DFT results

Calculations on the reaction Ta(CH3O)5(NH)* + H* → Ta(CH3O)4(NH)* + CH3OH* on N-terminated ε-TaN(10-11) with harmonic transition-state theory on rev-vdW-DF2 (remark: this method missed its lab check on barriers; a much lower path may exist; further bonds break past the saddle) yield a log10 of the forward rate constant in s⁻¹ (200 °C, per site at unit coverages) of -9.7, a log10 of the forward rate constant in s⁻¹ (300 °C, per site at unit coverages) of -5.7, a log10 of the forward rate constant in s⁻¹ (400 °C, per site at unit coverages) of -2.9 and a log10 of the backward rate constant in s⁻¹ (300 °C, per site at unit coverages) of -2.0. Calculations on the reaction cyclo[CH(SiH3)CHCHCHCH]* → (Cp)* + SiH3* on Mo/Si-terminated tetragonal MoSi2(110) with harmonic transition-state theory on rev-vdW-DF2 (remark: this method missed its lab check on barriers; the barrier may be far too high, as the path may not begin at the reactant's lowest pose) yield a log10 of the forward rate constant in s⁻¹ (200 °C) of 2.7, a log10 of the forward rate constant in s⁻¹ (300 °C) of 4.6, a log10 of the forward rate constant in s⁻¹ (400 °C) of 6.0, a log10 of the backward rate constant in s⁻¹ (300 °C, per site at unit coverages) of 6.7 and a log10 of the reaction probability per collision from the gas (300 °C) of 0.0. Calculations on the H-elimination step cyclo[CH2CH2CH2CH2CH2CH2CH2CH2]* → cyclo[CH2CH2CH2CH2CH2CH2CH2CH]* + H* on an Ir(100) slab with harmonic transition-state theory on r²SCAN+rVV10//rev-vdW-DF2 (remark: the same calculation in rev-vdW-DF2 missed its lab check on barriers) yield a log10 of the forward rate constant in s⁻¹ (200 °C) of 9.3, a log10 of the forward rate constant in s⁻¹ (300 °C) of 9.9, a log10 of the forward rate constant in s⁻¹ (400 °C) of 10.3, a log10 of the backward rate constant in s⁻¹ (300 °C, per site at unit coverages) of 5.6 and a log10 of the reaction probability per collision from the gas (300 °C) of 0.0. With harmonic transition-state theory on RPBE//rev-vdW-DF2, we obtain for the bond-breaking step (CH3)2NNH2* → CH3N(CH2)NH2* + H* on fluorine-precovered rhodium (111), 9.9 F nm⁻² (lateral cell area: 1.01 nm²) (remark: may be too fast, as any rise to the separated fragments isn't counted) a log10 of the forward rate constant in s⁻¹ (200 °C) of 7.0, a log10 of the forward rate constant in s⁻¹ (300 °C) of 8.0 and a log10 of the forward rate constant in s⁻¹ (400 °C) of 8.6. Calculations on the reaction NiCl2* → NiCl* + Cl* on Ni/Si-terminated NiSi(111) precovered with 7.8 Ni per nm² (1.16 nm² cell) with harmonic transition-state theory on RPBE//rev-vdW-DF2 (remark: it may split as it lands; the barrier may be too high, as the path starts above the reactants' lowest state; the saddle has no imaginary mode on a rigid slab) yield a log10 of the forward rate constant in s⁻¹ (200 °C) of 9.9, a log10 of the forward rate constant in s⁻¹ (300 °C) of 10.4 and a log10 of the forward rate constant in s⁻¹ (400 °C) of 10.7. With harmonic transition-state theory on r²SCAN+rVV10//rev-vdW-DF2, we obtain for dissociation of adsorbed CH2CH(CH2)NH2 into CH2CH(CH2)NH* and H* on Al-terminated NiAl(100) (remark: the same calculation in rev-vdW-DF2 missed its lab check on barriers) a log10 of the forward rate constant in s⁻¹ (200 °C) of 0.1, a log10 of the forward rate constant in s⁻¹ (300 °C) of 2.4, a log10 of the forward rate constant in s⁻¹ (400 °C) of 4.0 and a log10 of the backward rate constant in s⁻¹ (300 °C, per site at unit coverages) of -6.7. Calculations on the reaction Ru(acac)2(CO)2* → Ru(CH3C(O)CHC(CH2)O)(acac)(CO)2* + H* on Al/Ru-terminated RuAl(110) (acac: acetylacetonate) with harmonic transition-state theory on r²SCAN+rVV10//rev-vdW-DF2 (remark: the same calculation in rev-vdW-DF2 missed its lab check on barriers; the slab's lower magnetic state isn't used) yield a log10 of the forward rate constant in s⁻¹ (200 °C) of 13.0, a log10 of the forward rate constant in s⁻¹ (300 °C) of 13.1, a log10 of the forward rate constant in s⁻¹ (400 °C) of 13.1, a log10 of the backward rate constant in s⁻¹ (300 °C, per site at unit coverages) of 1.2 and a log10 of the reaction probability per collision from the gas (300 °C) of 0.0. With harmonic transition-state theory on RPBE//rev-vdW-DF2, we obtain for dissociation of adsorbed AlClF into AlF* and Cl* on Al-terminated Ni2Al3(10-11) a log10 of the forward rate constant in s⁻¹ (200 °C) of 9.5, a log10 of the forward rate constant in s⁻¹ (300 °C) of 10.1, a log10 of the forward rate constant in s⁻¹ (400 °C) of 10.5 and a log10 of the backward rate constant in s⁻¹ (300 °C, per site at unit coverages) of 5.4. With harmonic transition-state theory on rev-vdW-DF2, we obtain for the reaction Al(iPr-amd)Cl2* → Al(iPr-amd)Cl* + Cl* on Al/Cu-terminated θ-CuAl2(101) (iPr-amd: N,N'-diisopropylacetamidinate) (remark: this method missed its lab check on barriers) a log10 of the forward rate constant in s⁻¹ (200 °C) of 11.9, a log10 of the forward rate constant in s⁻¹ (300 °C) of 12.1, a log10 of the forward rate constant in s⁻¹ (400 °C) of 12.2, a log10 of the backward rate constant in s⁻¹ (300 °C, per site at unit coverages) of 8.9 and a log10 of the reaction probability per collision from the gas (300 °C) of 0.0. Calculations on CH3CH2CH* → CH3CH2C* + H* on Si-terminated HfSi(210) (b < c < a) with harmonic transition-state theory on r²SCAN+rVV10//rev-vdW-DF2 (remark: the same calculation in rev-vdW-DF2 missed its lab check on barriers) yield a log10 of the forward rate constant in s⁻¹ (200 °C) of 2.1, a log10 of the forward rate constant in s⁻¹ (300 °C) of 4.1, a log10 of the forward rate constant in s⁻¹ (400 °C) of 5.5 and a log10 of the backward rate constant in s⁻¹ (300 °C, per site at unit coverages) of 6.6. With harmonic transition-state theory on RPBE//rev-vdW-DF2, we obtain for POF3* → PF2O* + F* on Pt(111) (remark: the saddle is mainly another motion than the bond's breaking; the reactant is unbound in this method, so this means little) a log10 of the forward rate constant in s⁻¹ (200 °C) of -1.0, a log10 of the forward rate constant in s⁻¹ (300 °C) of 1.0 and a log10 of the forward rate constant in s⁻¹ (400 °C) of 2.5. With harmonic transition-state theory on r²SCAN+rVV10//rev-vdW-DF2, we obtain for Co(CO)3(NO)(a) → Co(CO)2(NO)(a) + CO(a) on Si-terminated CoSi2(111) with 3.6 adsorbed CO per nm² (lateral cell area: 1.12 nm²) (remark: the same calculation in rev-vdW-DF2 missed its lab check on clean surfaces' barriers; may be too fast, as any rise to the separated fragments isn't counted) a log10 of the forward rate constant in s⁻¹ (200 °C) of 6.5, a log10 of the forward rate constant in s⁻¹ (300 °C) of 7.6 and a log10 of the forward rate constant in s⁻¹ (400 °C) of 8.4. With harmonic transition-state theory on RPBE//rev-vdW-DF2, we obtain for the surface reaction ZrF4* + AlH3* → AlH3F* + ZrF3* on Al-terminated D0_23-ZrAl3(110) a log10 of the forward rate constant in s⁻¹ (200 °C, per site at unit coverages) of 0.3, a log10 of the forward rate constant in s⁻¹ (300 °C, per site at unit coverages) of 2.6, a log10 of the forward rate constant in s⁻¹ (400 °C, per site at unit coverages) of 4.2 and a log10 of the backward rate constant in s⁻¹ (300 °C, per site at unit coverages) of 9.1. With harmonic transition-state theory on optB88-vdW//rev-vdW-DF2, we obtain for the reaction TiF4* + Al* → TiF3* + AlF* on Al-terminated Al3Ti(110) precovered with 17.1 Al per nm² (1.4 nm² cell) (remark: the same calculation in rev-vdW-DF2 missed its lab check on clean surfaces' barriers; the surface itself rearranges; the layer rearranges into a higher form than its reference, and a lower one may exist; a structure isn't fully relaxed; the barrier may be too low, as DFT didn't follow the whole path; DFT didn't follow the whole path; may be too fast, as any rise to the separated fragments isn't counted) a log10 of the forward rate constant in s⁻¹ (200 °C, per site at unit coverages) of 10.9, a log10 of the forward rate constant in s⁻¹ (300 °C, per site at unit coverages) of 11.2 and a log10 of the forward rate constant in s⁻¹ (400 °C, per site at unit coverages) of 11.3. With harmonic transition-state theory on optB88-vdW//rev-vdW-DF2, we obtain for the reaction Ru(CH2CHCHCH2)(PhEt)* + O* → Ru(PhEt)* + CH2CHCHCH2O* on Ru(10-15) precovered with 5.9 O per nm² (1.69 nm² cell, PhEt: ethylbenzene) (remark: the same calculation in rev-vdW-DF2 missed its lab check on clean surfaces' barriers; the layer rearranges into a higher form than its reference, and a lower one may exist; the search may have missed a lower arrangement of the layer; only an estimate, as no saddle converged; may be too fast, as any rise to the separated fragments isn't counted) a log10 of the forward rate constant in s⁻¹ (200 °C, per site at unit coverages) of 7.8, a log10 of the forward rate constant in s⁻¹ (300 °C, per site at unit coverages) of 8.7 and a log10 of the forward rate constant in s⁻¹ (400 °C, per site at unit coverages) of 9.4. With harmonic transition-state theory on rev-vdW-DF2, we obtain for the reaction Hf(N(CH3)2)4(NH2)* + H* → Hf(N(CH3)2)3(NH2)* + HN(CH3)2* on Hf/N-terminated HfN(100) (remark: this method missed its lab check on barriers; a much lower path may exist) a log10 of the forward rate constant in s⁻¹ (200 °C, per site at unit coverages) of -7.6, a log10 of the forward rate constant in s⁻¹ (300 °C, per site at unit coverages) of -3.9, a log10 of the forward rate constant in s⁻¹ (400 °C, per site at unit coverages) of -1.4 and a log10 of the backward rate constant in s⁻¹ (300 °C, per site at unit coverages) of -3.4. With harmonic transition-state theory on r²SCAN+rVV10//rev-vdW-DF2, we obtain for the reaction ScCp2Cl* → Sc(cyclo[CCHCHCHCH])CpCl* + H* on Sc/Si-terminated ScSi(010) (axes c < a < b) (remark: the same calculation in rev-vdW-DF2 missed its lab check on barriers) a log10 of the forward rate constant in s⁻¹ (200 °C) of 7.6, a log10 of the forward rate constant in s⁻¹ (300 °C) of 8.6, a log10 of the forward rate constant in s⁻¹ (400 °C) of 9.3, a log10 of the backward rate constant in s⁻¹ (300 °C, per site at unit coverages) of 2.4 and a log10 of the reaction probability per collision from the gas (300 °C) of 0.0. With harmonic transition-state theory on optB88-vdW//rev-vdW-DF2, we obtain for Si(CH3)(CHCH2)(ads) → SiCHCH2(ads) + CH3(ads) on η2-phase CuAl(001), Al/Cu-terminated, Miller indices referred to axes b < c < a (remark: the same calculation in rev-vdW-DF2 missed its lab check on barriers) a log10 of the forward rate constant in s⁻¹ (200 °C) of 1.8, a log10 of the forward rate constant in s⁻¹ (300 °C) of 3.7, a log10 of the forward rate constant in s⁻¹ (400 °C) of 5.1 and a log10 of the backward rate constant in s⁻¹ (300 °C, per site at unit coverages) of 5.0. Calculations on the reaction Ni(CH2CHCH2)(Cp)* → Ni(CH2CHCH)(Cp)* + H* on Ni-terminated δ-Ni2Si(100) (axes b < a < c) with harmonic transition-state theory on optB88-vdW//rev-vdW-DF2 (remark: the same calculation in rev-vdW-DF2 missed its lab check on barriers; an adsorbate's ring lies on the surface, and has nearly left its metal) yield a log10 of the forward rate constant in s⁻¹ (200 °C) of 8.6, a log10 of the forward rate constant in s⁻¹ (300 °C) of 9.3, a log10 of the forward rate constant in s⁻¹ (400 °C) of 9.8 and a log10 of the backward rate constant in s⁻¹ (300 °C, per site at unit coverages) of 10.6. With harmonic transition-state theory on rev-vdW-DF2, we obtain for the reaction SiH3N(CH3)2* → N(CH3)2* + SiH3* on Si-terminated NiSi2(111) precovered with 15.6 Ni per nm² (1.15 nm² cell) (remark: this method missed its lab check on clean surfaces' barriers; may be too fast, as any rise to the separated fragments isn't counted) a log10 of the forward rate constant in s⁻¹ (200 °C) of 1.2, a log10 of the forward rate constant in s⁻¹ (300 °C) of 3.3, a log10 of the forward rate constant in s⁻¹ (400 °C) of 4.8 and a log10 of the reaction probability per collision from the gas (300 °C) of 0.0. Calculations on the reaction (Cp)* → cyclo[CCHCHCHCH]* + H* on Si/Ti-terminated C54-TiSi2(131) (axes a < b < c) with harmonic transition-state theory on RPBE//rev-vdW-DF2 yield a log10 of the forward rate constant in s⁻¹ (200 °C) of -3.3, a log10 of the forward rate constant in s⁻¹ (300 °C) of -0.5, a log10 of the forward rate constant in s⁻¹ (400 °C) of 1.4 and a log10 of the backward rate constant in s⁻¹ (300 °C, per site at unit coverages) of 1.9. With harmonic transition-state theory on RPBE//rev-vdW-DF2, we obtain for MoNBr_ads + H_ads → MoN_ads + HBr_ads on Mo2N(001) (β phase, Mo/N-terminated) (remark: the path's real top is probably higher; only an estimate, as no saddle converged) a log10 of the forward rate constant in s⁻¹ (200 °C, per site at unit coverages) of -15.2, a log10 of the forward rate constant in s⁻¹ (300 °C, per site at unit coverages) of -10.0 and a log10 of the forward rate constant in s⁻¹ (400 °C, per site at unit coverages) of -6.4. With harmonic transition-state theory on RPBE//rev-vdW-DF2, we obtain for the reaction IrCl3* → IrCl2* + Cl* on Si-terminated IrSi(011) (axes b < a < c) precovered with 12.7 H per nm² (1.57 nm² cell) (remark: it may split as it lands; the barrier may be too high, as the path starts above the reactants' lowest state; no saddle, and the path may rise further; may be too fast, as any rise to the separated fragments isn't counted) a log10 of the forward rate constant in s⁻¹ (200 °C) of 3.5, a log10 of the forward rate constant in s⁻¹ (300 °C) of 5.3 and a log10 of the forward rate constant in s⁻¹ (400 °C) of 6.5. With harmonic transition-state theory on rev-vdW-DF2, we obtain for SiCl2N(CH3)2(ads) → N(CH3)2(ads) + SiCl2(ads) on mixed-terminated (Si/Ti) Ti5Si3(0001) (remark: this method missed its lab check on barriers; the program warned about an electronic state) a log10 of the forward rate constant in s⁻¹ (200 °C) of -0.2, a log10 of the forward rate constant in s⁻¹ (300 °C) of 2.3, a log10 of the forward rate constant in s⁻¹ (400 °C) of 4.1 and a log10 of the backward rate constant in s⁻¹ (300 °C, per site at unit coverages) of -0.3. With harmonic transition-state theory on optB88-vdW//rev-vdW-DF2, we obtain for the reaction MoH2Cp2* → MoH2(cyclo[CCHCHCHCH])(Cp)* + H* on Mo(321) precovered with 10.8 O per nm² (1.67 nm² cell) (remark: the same calculation in rev-vdW-DF2 missed its lab check on clean surfaces' barriers; an adsorbate's ring lies on the surface, and has nearly left its metal; an adsorbed state may be short-lived; it may split as it lands; the barrier may be too low, as DFT didn't follow the whole path; the path may rise further; only an estimate, as no saddle converged; may be too fast, as any rise to the separated fragments isn't counted) a log10 of the forward rate constant in s⁻¹ (200 °C) of 9.2, a log10 of the forward rate constant in s⁻¹ (300 °C) of 9.8 and a log10 of the forward rate constant in s⁻¹ (400 °C) of 10.2. With harmonic transition-state theory on optB88-vdW//rev-vdW-DF2, we obtain for the reaction Co(CO)3(NO)* → Co(CO)2(NO)* + CO* on the Al/Co termination of CoAl(110) precovered by CH3CH(CH2)CH3 at 2.2 per nm² (lateral cell area: 0.91 nm²) (remark: the same calculation in rev-vdW-DF2 missed its lab check on clean surfaces' barriers; an adsorbed state may be short-lived; it may split as it lands; the saddle is mainly another motion than the bond's breaking; may be too fast, as any rise to the separated fragments isn't counted) a log10 of the forward rate constant in s⁻¹ (200 °C) of 12.6, a log10 of the forward rate constant in s⁻¹ (300 °C) of 12.6 and a log10 of the forward rate constant in s⁻¹ (400 °C) of 12.6. With harmonic transition-state theory on rev-vdW-DF2, we obtain for the reaction HCO* → CO* + H* on Si-terminated ZrSi2(021) (axes c < a < b) (remark: this method missed its lab check on barriers) a log10 of the forward rate constant in s⁻¹ (200 °C) of 4.3, a log10 of the forward rate constant in s⁻¹ (300 °C) of 5.8, a log10 of the forward rate constant in s⁻¹ (400 °C) of 6.9 and a log10 of the backward rate constant in s⁻¹ (300 °C, per site at unit coverages) of 3.4.